formula; space group; case; theory; remark; result
ZrPtGe; #62; -; HSE06; -; density of states N(E) averaged over approximately EF ± 0.4 eV 0.141 states/eV per atom
TiMo3S2Te6; #156; at a pressure of 1.5 GPa; r2SCAN+rVV10; -; density of states N(E) averaged over approximately EF ± 0.4 eV 0.275 states/eV per atom
BaSrRu2Rh4In8; #10; -; GGA-PBEsol; -; "density of states N(E) averaged over approximately EF ± 0.4 eV 0.598 states/eV per atom; G_VRH 43.29 GPa; polycrystalline Young's modulus (Hill) 109.2 GPa; Poisson's ratio (Voigt–Reuss–Hill average) 0.261; speed of sound (longitudinal, polycrystalline) 3.966 km/s; transverse wave speed cT in a polycrystalline solid 2.255 km/s"
BaSrGa2; #10; P-1-type order, 56% pairs of dissimilar atoms; r²SCAN; doubtful: the cells may differ in a second way, such as a distortion that only some of them made, so their differences needn't come from the stated change; "density of states N(E) averaged over approximately EF ± 0.4 eV 0.636 states/eV per atom; total energy with respect to the Cmcm-ordered phase -1.221 meV per atom"
LiScPdGe; #215; -; r²SCAN; -; density of states N(E) averaged over approximately EF ± 0.4 eV 0.441 states/eV per atom
TaV5Nb; #2; -; r²SCAN; -; density of states N(E) averaged over approximately EF ± 0.4 eV 1.455 states/eV per atom
HfMoSeTe3; #187; -; HSEsol; -; density of states N(E) averaged over approximately EF ± 0.4 eV 0.213 states/eV per atom
CrCo; #221; in the CrAl lattice; r2SCAN-L; -; "density of states N(E) averaged over approximately EF ± 0.4 eV 1.401 states/eV per atom; spin polarisation in the vicinity of the Fermi level -23.95 %; maximum atom-resolved spin moment 2.959 Bohr magnetons"
Pd5AuSn3; #193; -; GGA-PBEsol; -; "density of states N(E) averaged over approximately EF ± 0.4 eV 0.339 states/eV per atom; G_VRH 42.43 GPa; polycrystalline Young's modulus (Hill) 116.9 GPa; elastic stiffness constant C11 235.1 GPa; elastic stiffness constant C12 133.3 GPa; elastic stiffness constant C13 113.8 GPa"
Ta8Co2AlGa; #89; (001) in-plane biaxial strain of -3%; HSE06; -; "density of states N(E) averaged over approximately EF ± 0.4 eV 0.554 states/eV per atom; strain energy 43.55 meV per atom; ⟨σ∥⟩ (tension positive) -14.63 GPa"
Co7Al2; #164; ferromagnetic configuration; vdW-DF-C09; -; "density of states N(E) averaged over approximately EF ± 0.4 eV 1.295 states/eV per atom; spin polarisation in the vicinity of the Fermi level -68.82 %; maximum atom-resolved spin moment 1.565 Bohr magnetons"
NiSe2; #205; -; rVV10; -; density of states N(E) averaged over approximately EF ± 0.4 eV 0.686 states/eV per atom
NaHg; Pmma; at 4 GPa, started as Cmcm; LAK; -; density of states N(E) averaged over approximately EF ± 0.4 eV 0.364 states/eV per atom
In5BNAs5; Cm; -; GGA-PBEsol; -; density of states N(E) averaged over approximately EF ± 0.4 eV 0.177 states/eV per atom
La2Y2PtCu3; #25; Pmm2-type order, 50% pairs of dissimilar atoms; GGA-PBEsol; -; "density of states N(E) averaged over approximately EF ± 0.4 eV 0.865 states/eV per atom; energy difference ΔE with respect to the Pmm2 arrangement having 75% dissimilar-atom pairs -2.289 meV per atom"
Co9AgCu2; #2; -1.5% biaxial (001) strain at constant perpendicular cell length; r²SCAN; -; "density of states N(E) averaged over approximately EF ± 0.4 eV 0.815 states/eV per atom; spin polarisation in the vicinity of the Fermi level -69.18 %; maximum atom-resolved spin moment 1.912 Bohr magnetons"
La3YSc2O6; #12; +1% axial strain along [001] at fixed cross-section; optPBE-vdW; -; density of states N(E) averaged over approximately EF ± 0.4 eV 0.364 states/eV per atom
PrAg7O12; #204; +1.5% uniaxial deformation along [110]; r²SCAN; -; "density of states N(E) averaged over approximately EF ± 0.4 eV 0.313 states/eV per atom; strain energy 1.049 meV per atom; applied uniaxial stress (σ > 0 for tension) 1.932 GPa"
Sc3HfCo4; Pmmm; spins alternating (100) planes; GGA-PBEsol; -; "density of states N(E) averaged over approximately EF ± 0.4 eV 0.667 states/eV per atom; maximum atom-resolved spin moment 0.194 Bohr magnetons; energy relative to the ferromagnetically initialized state 5.74 meV per Co atom"
Rb2MnFeC6N6; #225; +1% uniaxial deformation along [111]; GGA-PBEsol; -; "density of states N(E) averaged over approximately EF ± 0.4 eV 0.265 states/eV per atom; spin polarisation in the vicinity of the Fermi level -91.15 %; maximum atom-resolved spin moment 0.802 Bohr magnetons; strain energy 0.059 meV per atom; applied uniaxial stress (σ > 0 for tension) 0.121 GPa"
Ni12AlAgCu2; #2; (010) in-plane biaxial strain of +1.5%; r²SCAN; -; "density of states N(E) averaged over approximately EF ± 0.4 eV 0.959 states/eV per atom; spin polarisation in the vicinity of the Fermi level -62.89 %; maximum atom-resolved spin moment 0.699 Bohr magnetons; strain energy 3.838 meV per atom; ⟨σ∥⟩ (tension positive) 3.574 GPa"
Rh5Fe; P4/mmm; -; WC; -; "density of states N(E) averaged over approximately EF ± 0.4 eV 1.340 states/eV per atom; maximum atom-resolved spin moment 2.421 Bohr magnetons"
Sc2Mn3Fe; #194; -; SOGGA; -; "density of states N(E) averaged over approximately EF ± 0.4 eV 1.119 states/eV per atom; spin polarisation in the vicinity of the Fermi level 3.35 %; maximum atom-resolved spin moment 0.979 Bohr magnetons"
MnOsCo6Ga4; I4/mmm; -; BEEF-vdW; -; "density of states N(E) averaged over approximately EF ± 0.4 eV 0.874 states/eV per atom; spin polarisation in the vicinity of the Fermi level 9.29 %; maximum atom-resolved spin moment 2.287 Bohr magnetons"
Ga3Al3N4P2; #156; -4.5% uniaxial deformation along [11-20]; BEEF-vdW; -; density of states N(E) averaged over approximately EF ± 0.4 eV 0.080 states/eV per atom
Ta3GaC2; P63/mmc; -; SCAN; -; density of states N(E) averaged over approximately EF ± 0.4 eV 0.207 states/eV per atom
Ta2InSe2S2; Cc; Cc order with 71% unlike pairs; GGA-PBEsol; -; "density of states N(E) averaged over approximately EF ± 0.4 eV 0.422 states/eV per atom; total energy with respect to the Imm2-ordered phase 6.087 meV per atom"
Nb4TeS7; #156; applied [11-20]–[0001] shear of +2.25%; LDA; -; density of states N(E) averaged over approximately EF ± 0.4 eV 0.549 states/eV per atom
W2V2SSe7; #156; -; rev-vdW-DF2; -; "density of states N(E) averaged over approximately EF ± 0.4 eV 0.349 states/eV per atom; spin polarisation in the vicinity of the Fermi level -16.13 %; maximum atom-resolved spin moment 0.822 Bohr magnetons"
ZrNb2ReS8; P3m1; +4.5% shear strain between [1-100] and [11-20]; r2SCAN+D3(BJ); -; "density of states N(E) averaged over approximately EF ± 0.4 eV 0.535 states/eV per atom; strain energy 4.335 meV per atom; shear stress τ 1.824 GPa"
Sn2Se3Te; P-6m2; -; SCAN+rVV10; -; density of states N(E) averaged over approximately EF ± 0.4 eV 0.427 states/eV per atom
LuScTe2; #164; -; r²SCAN; -; density of states N(E) averaged over approximately EF ± 0.4 eV 0.549 states/eV per atom